Calculations on ZrCl4 in P2/c (-3% uniaxial strain along [100], other dimensions held) with PBE+D3(BJ) yield a mean distance to the nearest neighbour of 2.392 Å, a shortest distance from Cl to its first shell of neighbours of 2.323 Å and a longest distance from Cl to its first shell of neighbours of 2.677 Å.
Calculations on WO3 in Pm-3m with GW (G0W0 from PBE) yield a computed band gap of 0.86 eV. In the lab, WO3 (monoclinic, P21/c) shows a band gap of 2.8 eV.
With PET-OMat-S (machine-learned potential), we obtain for Al₄Ba in I4/mmm, #139 (pressurized to 2 GPa) a volume of 22.9 Å³/atom.
With GFN1-xTB (tight binding), we obtain for wurtzite InAs a lowest optical phonon at the zone centre (negative if imaginary) of 14.62 cm⁻¹.